Formula & Symmetry & System & Theory & Computed band gap Eg [eV] \\
\hline
O6PbSnTi2 & P4/mmm & - & HSE03 & 2.05 \\
Li3PS4 & I-42m & (110) in-plane biaxial strain of +1.5%, no out-of-plane cell relaxation & HSE06@PBE & 3.86 \\